At the DFT-r2SCAN level, a Sn-on-Tl substitution in BaMg2Tl in Fm-3m (1 out of 8) shows a substitution energy of -0.26 eV.
According to rSCAN, the ordered Cd0.75Zn0.25Se0.5Te0.5 (010) surface in Cm (4.4-Å-thick slab) has a computed minimum direct energy gap of 2.321 eV.
According to DFT-PBEsol, Fe6AlAsN2 in I-42m has a DOS near E_F (about ±0.2 eV) of 0.638 states/eV per atom, a spin polarization near the Fermi level of 11.72 % and a max. atomic spin moment m_s of 1.731 Bohr magnetons.
At the PET-OMat-S+D3(BJ) (machine-learned potential) level, an atomically thin sheet of Sn3S2Se4 in C2/m (layer count 1) shows an energy of cleavage of 0.35 J/m2.
According to DFT (LDA), a N-on-B substitution in AlB2-type yttrium diboride (biaxial ε_∥ = -1% on (0001), doping level 1/16) (remark: doubtful: it includes the strain energy of another functional's geometry) has a substitution energy of -0.41 eV.
According to PBE+D3(BJ), an atomically thin sheet of antimony tritelluride in R-3m (2-layer slab) has a computed minimum direct energy gap of 0.422 eV.
According to DFT-PBEsol, La4N3HF2 in Pm (remark: doubtful) has a harmonic mean of the directional hole effective masses of 1.169 m0.
According to DFT-PBEsol, a (010) surface slab of Sc2Pt3Si2 (≈13 Å thick, Sc → La substitution at the outermost Sc sites) has a WF of 2.39 eV.
At the DFT-PBE level, the (010) surface of HfSnO4 in Pnc2 (7.3 Å film) shows a conduction band minimum below the vacuum level of 5.32 eV.
At the DFT-HSE06 level, the (010) surface of Al5PAs3Sb in Imm2 (6.1 Å film) shows an ionisation energy of 5.34 eV.
According to PBEsol+D3(BJ), the dicopper sulfide (001) surface in P43212 (5.2-Å-thick slab) has an ionisation energy of 4.67 eV.
At the DFT-PBEsol level, SnSi6Ge7 in C2 shows a Voigt–Reuss–Hill shear modulus of 52.74 GPa and a Hill-averaged Young's modulus of 128.5 GPa.
At the DFT-PBEsol level, the (110) surface of ZnSnSb2 in I-42d (6.7 Å film) shows a surface energy of 0.55 J/m2.
According to PET-OMAD-S (machine-learned potential), Mg2ZnCd3SSe5 in P3m1 has a V/N of 25.9 Å^3/atom.
According to DFT-PBEsol, ordered SnPI0.25Br0.75 in P1 has a crystallographic density D_x of 4.733 g/cm³, a mean nearest-neighbour distance of 2.637 Å, an a-axis lattice constant of 7.516 Å, a lattice parameter b of 7.561 Å, a cell length c of 7.891 Å and a mean shortest distance from I to any other atom of 2.894 Å.
According to DFT (LDA), InAlO3 in P63/mmc has a computed largest energy gap near the Fermi level of 2.272 eV and a computed highest occupied to lowest unoccupied eigenvalue gap of 2.272 eV.